Computed values

| Crystal | Space group | Theory | Result |
|---|---|---|---|
| Ag2Zn(CO3)2 | No. 12 | r2SCAN | heat of formation -1.11 eV/atom |
| La5Pd5Au2 | No. 12 | r2SCAN | real part of the dielectric constant at a wavelength of 633 nm -0.54; imaginary part of the dielectric function at 633 nm 14 |
| TeSe2 | No. 166 | r2SCAN+rVV10 | average Bader charge of Te 0.88 e; average Bader charge of Se -0.44 e |
| Au3ZnGa | No. 11 | r2SCAN | atomic volume 17.3 A^3/atom |
| K2CoSiO4 | No. 29 | r2SCAN+U shifted to the HSE06 gap | long-wavelength refractive index 1.66; high-frequency dielectric constant ε_∞ 2.75; index of refraction at 589 nm 1.68; birefringence Δn at long wavelengths 0.003; birefringence at 589 nm 0.003; Abbe number (ν_d) 46 |
| beta-Si3N4 | - | r2SCAN | V_zz(Si) 0.95 ×10²¹ V/m²; silicon electric field gradient (EFG) asymmetry parameter 0.44 |
| Na4Sc3AlTe8 | No. 166 | r2SCAN+rVV10 | atomic volume 28.1 A^3/atom |
| Sr2NpZrO6 | No. 12 | r2SCAN+U | calculated lowest direct bandgap 2.60 eV; calculated band gap in the presence of spin-orbit coupling 2.48 eV |